Computed values

* SnTiN2 in R-3m: SevenNet-l3i5 (machine-learned potential) C11 318.2 GPa, C12 114.6 GPa, C13 78.79 GPa, C33 254.2 GPa, C44 -45.01 GPa
* B2 PdCu in Pm-3m: EAM (force field) C11 126.6 GPa, C12 146.1 GPa, C44 80.21 GPa
* ordered PdGe₀.₅Si₀.₅ in P4/mmm: MACE-MPA-0 (machine-learned potential) (remark: doubtful: it relaxed to a cell whose proportions differ from the given one's by over 8%) C11 125.9 GPa, C12 104.2 GPa, C13 76.46 GPa, C33 87.84 GPa, C44 -27.95 GPa
* MoO3 in Pm-3m, on the lattice of ReO3: PBEsol (remark: doubtful: two programs disagree under PBEsol) C11 616.8 GPa, ν_VRH 0.289, longitudinal wave velocity of the polycrystalline aggregate 9.479 km s⁻¹
* Ta3Nb3C4 in P3m1: MACE-MPA-0 (machine-learned potential) C11 424.6 GPa, C12 242.7 GPa, C13 185.5 GPa, C33 449.6 GPa, C44 -390.6 GPa
* PbCd2Te3 in P3m1: PET-OMat-S (machine-learned potential) C11 36.60 GPa, C12 26.06 GPa, C13 21.04 GPa, C33 49.41 GPa, C44 -9.31 GPa
* bcc Ti: PBE (remark: doubtful: the cell is unstable against strain in DFT) C11 90.97 GPa, C12 113.5 GPa, C44 36.96 GPa
* AgFeAsCl in R3m: MACE-MPA-0 (machine-learned potential) (remark: not the ground state; doubtful: it relaxed to a cell whose proportions differ from the given one's by over 8%) C11 62.97 GPa, C12 24.35 GPa, C13 15.14 GPa, C33 44.25 GPa, C44 -10.82 GPa
* ordered Nb₀.₅Ta₀.₅ in P4/mmm: PBE (remark: doubtful: the cell is unstable against strain in DFT) C11 256.0 GPa, C12 159.8 GPa, C13 122.1 GPa, C33 283.4 GPa, C44 31.29 GPa
* RuWNiAl in F4̄3m: PBEsol (remark: doubtful: the cell is unstable against strain in DFT) C11 180.5 GPa, C12 278.4 GPa, C44 139.8 GPa
* AuIn3 in Pm-3n: PET-OMat-S (machine-learned potential) C11 75.70 GPa, C12 40.15 GPa, C44 -14.71 GPa
* Ca₂FeTaO₆ in P4/mmm: PET-OMat-S (machine-learned potential) C11 345.6 GPa, C12 77.82 GPa, C13 80.30 GPa, C33 266.7 GPa, C44 -743.6 GPa